BiOSe [I4/mmm] was studied in DFT (r2SCAN) (remark: elastically unstable), where its C11 equals 134 GPa, its C12 equals 74.7 GPa, its C13 equals 41.4 GPa, its C33 equals 120 GPa, its C44 equals -2.0 GPa and its C66 equals 61.8 GPa.
Zn2Au3Ca2 [C2/m] was studied in DFT (r2SCAN), where its C46 equals -6.2 GPa.
Within r2SCAN+rVV10, ZnCoLa2Te [P4/mmm] is found to have a C11 of 94.8 GPa, a C12 of 49.4 GPa, a C13 of 34.3 GPa, a C33 of 161 GPa, a C44 of 30.1 GPa and a C66 of 34.8 GPa.
Bi2Hg3S2Cl8 [C2/m] was studied in r2SCAN+rVV10, where its C11 equals 54.2 GPa, its C12 equals 27.2 GPa, its C13 equals 25.5 GPa, its C22 equals 50.3 GPa, its C23 equals 21.0 GPa and its C33 equals 44.7 GPa.
Ni5O6 [C2/m] was studied in r2SCAN+U, where its C46 equals 10.5 GPa.
Within DFT (r2SCAN), Nb2Ta2C3 [C2/m] is found to have a C11 of 456 GPa, a C12 of 187 GPa, a C13 of 170 GPa, a C22 of 476 GPa, a C23 of 129 GPa and a C33 of 503 GPa.
NiVB3 [Cmcm] was studied in DFT (r2SCAN), where its C11 equals 470 GPa, its C12 equals 155 GPa, its C13 equals 148 GPa, its C22 equals 625 GPa, its C23 equals 142 GPa and its C33 equals 617 GPa.
AlMn8Nb2Ta [P3m1] was studied in DFT (r2SCAN), where its C11 equals 219 GPa, its C12 equals 17.4 GPa, its C13 equals 40.4 GPa, its C33 equals 260 GPa, its C44 equals 84.6 GPa and its C14 equals -2.8 GPa.
Within DFT (r2SCAN), InAgS2 [R-3m] is found to have a C11 of 81.7 GPa, a C12 of 33.5 GPa, a C13 of 43.3 GPa, a C33 of 209 GPa, a C44 of 0.8 GPa and a C14 of 4.7 GPa.
Within DFT (r2SCAN), MoTiS3 [P2_1/m] is found to have a C44 of 73.2 GPa, a C55 of 59.4 GPa, a C66 of 61.8 GPa, a C15 of 1.0 GPa, a C25 of 9.5 GPa and a C35 of 27.9 GPa.
Within r2SCAN+U, Mn7NaO12 [Im-3] is found to have a C11 of 298 GPa, a C12 of 153 GPa and a C44 of 92.7 GPa.
Within DFT (r2SCAN), Au4Pd2Ba3 [C2/m] is found to have a C11 of 75.4 GPa, a C12 of 50.0 GPa, a C13 of 34.8 GPa, a C22 of 96.9 GPa, a C23 of 51.1 GPa and a C33 of 77.6 GPa.
Within r2SCAN+U, Nb4MnO12 [P1] is found to have a C24 of 20.0 GPa, a C25 of -1.1 GPa, a C26 of -3.3 GPa, a C34 of 11.7 GPa, a C35 of 8.4 GPa and a C36 of 1.9 GPa.
ZnLa2Sb4 [P-4m2] was studied in r2SCAN+rVV10, where its C11 equals 116 GPa, its C12 equals 48.9 GPa, its C13 equals 46.6 GPa, its C33 equals 69.8 GPa, its C44 equals 34.0 GPa and its C66 equals 54.2 GPa.
Within DFT (r2SCAN), Sr2BiO4 [Pbam] is found to have a C44 of 57.0 GPa, a C55 of 40.1 GPa and a C66 of 50.3 GPa.
Within r2SCAN+rVV10, ScAuCaTe3 [P2_1/m] is found to have a C46 of 0.0 GPa.
Within r2SCAN+rVV10, BiTe2 [C2/m] is found to have a C44 of 4.5 GPa, a C55 of 12.4 GPa, a C66 of 16.5 GPa, a C15 of 2.0 GPa, a C25 of -1.3 GPa and a C35 of 3.2 GPa.
PtZr5 [Cmmm] was studied in DFT (r2SCAN), where its C11 equals 167 GPa, its C12 equals 66.5 GPa, its C13 equals 103 GPa, its C22 equals 166 GPa, its C23 equals 101 GPa and its C33 equals 134 GPa.
Within r2SCAN+rVV10, C22H28Cd3N2O14P2 [P-1] is found to have a C24 of -0.1 GPa, a C25 of -7.3 GPa, a C26 of 15.3 GPa, a C34 of -2.8 GPa, a C35 of -6.4 GPa and a C36 of 7.1 GPa.
Within DFT (r2SCAN), CeSiO4 [I41/amd] is found to have a C11 of 290 GPa, a C12 of 50.9 GPa, a C13 of 124 GPa, a C33 of 372 GPa, a C44 of 65.9 GPa and a C66 of 19.5 GPa.
In6La5Ba [P2/m] was studied in DFT (r2SCAN), where its C46 equals 0.8 GPa.
C10H16N2O4 [P21] was studied in r2SCAN+rVV10, where its C44 equals 4.7 GPa, its C55 equals 3.4 GPa, its C66 equals 5.5 GPa, its C15 equals 2.1 GPa, its C25 equals -0.7 GPa and its C35 equals 0.4 GPa.
Within r2SCAN+rVV10, AuAg2RbS2 [C2/m] is found to have a C11 of 37.7 GPa, a C12 of 20.7 GPa, a C13 of 15.4 GPa, a C22 of 48.3 GPa, a C23 of 14.0 GPa and a C33 of 15.5 GPa.
Within DFT (r2SCAN), ZnLaF5 [C2/c] is found to have a C44 of 26.9 GPa, a C55 of 49.6 GPa, a C66 of 13.8 GPa, a C15 of 50.1 GPa, a C25 of -19.4 GPa and a C35 of -16.3 GPa.